Simulation summary

We ran r2SCAN+rVV10 on monoclinic NbPt₂Se₄Te₂ (space group Cm, #8) (uniaxial strain ε = -0.5% along [010]) and found that its d_max from Se to its first coordination shell is 2.663 angstrom and its average transverse strain is 0.224 %.
When monoclinic PtNb₂Se₆ (space group C2/m, #12) (-1.6% biaxial strain parallel to (010)) is calculated with r2SCAN+D3(BJ), the d_max from Se to its first coordination shell is 2.717 angstrom and the ε_zz (z normal to the (010) plane) is 0.497 %.
When orthorhombic Cu₂GeSe₃ (space group Fdd2, #43) is calculated with DFT-PBEsol, the d_max from Se to its first coordination shell is 2.507 angstrom.
We ran DFT-r2SCAN on monoclinic Ta₂Se₃ (space group P2₁/m, #11) (+3% biaxial strain parallel to (001)) and found that its d_max from Se to its first coordination shell is 3.317 angstrom and its ε_zz (z normal to the (001) plane) is -1.491 %.